r2SCAN+rVV10 predicts that a single Ru adatom on Cu(111) with Cr in a quarter of its top layer (remark: this method missed its lab check on metal adatoms; the program warned about an electronic state; functionals disagree on its spin; the added element's arrangement is assumed) has an adsorption energy referenced to the isolated gas-phase atom (negative if bound) of -4.020 eV.
GGA-PBEsol gives a single Ni adatom on Ir(111) under 3% of biaxial tension (remark: the same calculation in r2SCAN+rVV10 missed its lab check on metal adatoms) an adsorption energy referenced to the isolated gas-phase atom (negative if bound) of -4.886 eV.
GGA-PBEsol predicts that an isolated Pd atom on the clean (101) surface of anatase-phase TiO2 (remark: the same calculation in r2SCAN+rVV10 missed its lab check on metal adatoms) has an adsorption energy referenced to the isolated gas-phase atom (negative if bound) of -2.261 eV.
GGA-PBEsol predicts that a single Zn atom adsorbed on monolayer 1T-HfS2 (remark: the same calculation in r2SCAN+rVV10 missed its lab check on metal adatoms) has an adsorption energy referenced to the isolated gas-phase atom (negative if bound) of -0.233 eV.
RPBE gives an isolated V adatom on Mo(110) (remark: the same calculation in r2SCAN+rVV10 missed its lab check on metal adatoms; functionals disagree on its spin) an adsorption energy referenced to the isolated gas-phase atom (negative if bound) of -4.128 eV.
GGA-PBEsol gives an isolated Ag adatom on Re(0001) (remark: the same calculation in r2SCAN+rVV10 missed its lab check on metal adatoms) an adsorption energy referenced to the isolated gas-phase atom (negative if bound) of -2.982 eV.
r2SCAN+rVV10 predicts that an individual Cl atom on an uncovered InP(110) substrate (remark: not checked against measurements) has an adsorption energy referenced to the isolated gas-phase atom (negative if bound) of -2.532 eV.
RPBE predicts that isolated Mn(ads) on biaxially strained Ta(110) (ε = −1.5%, compressive) (remark: the same calculation in r2SCAN+rVV10 missed its lab check on metal adatoms) has an adsorption energy referenced to the isolated gas-phase atom (negative if bound) of -3.041 eV.
rev-vdW-DF2 gives Al₁ on 3% biaxially strained (tensile) monolayer WSe2 (remark: the same calculation in r2SCAN+rVV10 missed its lab check on metal adatoms) an adsorption energy referenced to the isolated gas-phase atom (negative if bound) of -1.277 eV.
RPBE gives a single N adatom on Zn(0001) (remark: not checked against measurements) an adsorption energy referenced to the isolated gas-phase atom (negative if bound) of -3.760 eV.
GGA-PBEsol predicts that a single Ge adatom on Cl-terminated Si(111) (one Cl per surface Si atom) (remark: not checked against measurements; the adatom is metastable, as it's lower once it enters or rearranges the surface) has an adsorption energy referenced to the isolated gas-phase atom (negative if bound) of -1.586 eV.
GGA-PBEsol predicts that an isolated Rh adatom on Pt(100) (remark: the same calculation in r2SCAN+rVV10 missed its lab check on metal adatoms; functionals disagree on its spin) has an adsorption energy referenced to the isolated gas-phase atom (negative if bound) of -5.826 eV.